Computed values

Formula; Space group; Theory; Result
trigonal La1 Nd1 O3; No. 156; PBE; net spin moment 0.6 μB/atom
LiCdPO4; I-4; PBE; "c33 72.69 GPa; c44 27.40 GPa; polycrystalline Poisson's ratio ν (Hill average) 0.336; polycrystalline longitudinal sound velocity 4.833 km s⁻¹; vt (polycrystal) 2.402 km s⁻¹; θD from the mean sound velocity 334.8 K"